O6 Ru1 Ti2 (space group P312, trigonal), (0001) in-plane biaxial strain of +1.5%, no out-of-plane cell relaxation
functional: HSE
theoretical band gap Eg: 0.00 eV

K1 Li1 Nb2 S6 (space group R3, rhombohedral), (10-10) plane strained biaxially by +1%
functional: r2SCAN-L
theoretical band gap Eg: 1.40 eV

B1 Ba1 F5 (space group Pmn2_1, orthorhombic)
functional: HSE12
theoretical band gap Eg: 10.65 eV

C1 Si4 Sn3 (space group Cm, monoclinic), under an applied pressure of 1.5 GPa
functional: GGA-PBEsol
theoretical band gap Eg: 0.00 eV

La2Pd3PtAgGa3 (space group Cm), -3% biaxial strain in the (001) plane
functional: HSE
theoretical band gap Eg: 0.00 eV

Co2 Ge2 Np1 (space group I4/mmm, tetragonal)
functional: HSE12s
theoretical band gap Eg: 0.00 eV

La1 Sn1 (space group Cmcm, orthorhombic), sheared by +4.5% between the [100] and [010] axes
functional: HSE
theoretical band gap Eg: 0.00 eV

BiAlO3 (space group Pcca)
functional: GGA-PBEsol
theoretical band gap Eg: 2.21 eV

D019 Ti3In (space group P63/mmc)
functional: AM05
theoretical band gap Eg: 0.00 eV

Fe1 Li1 Nb1 Sn1 (space group F-43m, cubic), (001) plane strained biaxially by +0.5%
functional: MGGAC
theoretical band gap Eg: 0.87 eV

C5 Ge7 Pb4 (space group Pm, monoclinic)
functional: TM
theoretical band gap Eg: 0.00 eV

ScCo2Sn (space group Fm-3m)
functional: HSE
theoretical band gap Eg: 0.00 eV